First-principles data

copper mercury aluminum telluride (CuHg2AlTe4) (Pmn21, #31), Ni substituting for Al (Ni_Al), substitution level 1/4 | SevenNet-0 (machine-learned potential) | substitution energy: 1.09 eV
In2B5N7 (Cm, #8), Ga substituting for B (Ga_B) (site 4 of 5), substitution level 1/15 | DFT (r2SCAN) | substitution energy: 1.14 eV
AgAlO2 (P63/mmc), B substituting for Al, 1 in 8 | SevenNet-0 (machine-learned potential) | substitution energy: 3.73 eV
tetragonal strontium hafnium oxide, Lu substituting for Hf (Lu_Hf), substitution level 1/6 | MACE-MPA-0 (machine-learned potential) | substitution energy: 1.99 eV
In2Ga4As3Sb3 (P31m, #157), Si substituting for As (Si_As), substitution level 1/9 | SCAN+rVV10 (remark: doubtful: it includes the strain energy of another functional's geometry) | substitution energy: 1.18 eV
Ti4Co7Ge3Si3 (R3m, #160), Cu substituting for Co (Cu_Co) (12-fold site), substitution level 1/14 | r2SCAN+rVV10 | substitution energy: 0.91 eV
Zr7As4 (P-1), Pb substituting for As (site 4 of 4), 1 in 16 | DFT (r2SCAN) | substitution energy: 2.58 eV
Bi2Se3O10 (C2/c), Ni substituting for Se (3-fold site), 1 in 6 | DFT (LDA) (remark: doubtful: it includes the strain energy of another functional's geometry) | substitution energy: 3.07 eV
Cs4CdZnPb2 (C2/m), Al substituting for Zn, 1 in 4 | PET-MAD-S 1.6 (machine-learned potential) | substitution energy: 0.30 eV
TaWMo2N4 (P-3m1), Bi substituting for Mo, 1 in 8 | hybrid DFT (HSE06) | substitution energy: 6.40 eV
NiAs-type magnesium telluride (P63/mmc, #194), P substituting for Te (P_Te), substitution level 1/24 | DFT (PBEsol) | substitution energy: 1.52 eV
Ti6PtAu (Pm-3), Zn substituting for Au, 1 in 4 | r2SCAN+SOC | substitution energy: 1.20 eV
Ta-Pd compound TaPd (P4/nmm, #129), Pt substituting for Pd (Pt_Pd), substitution level 1/16 | optPBE-vdW (remark: doubtful: it includes the strain energy of another functional's geometry) | substitution energy: -0.61 eV
LiC2O2 (C2/m, #12), Si substituting for C (Si_C) (site 2 of 2), substitution level 1/20 | PET-OMat-S (machine-learned potential) | substitution energy: -0.09 eV
zirconium titanium vanadium nitride (ZrTiVN3) (P3m1, #156), Hf substituting for Zr (Hf_Zr), substitution level 1/4 | DFT (PBEsol) (remark: doubtful: the cells may differ in a second way, such as a distortion that only some of them made, so their differences needn't come from the stated change) | substitution energy: -0.16 eV
Mo5B2P (Fmmm), Se substituting for P, 1 in 4 | DFT (LDA) (remark: doubtful: it includes the strain energy of another functional's geometry) | substitution energy: 2.29 eV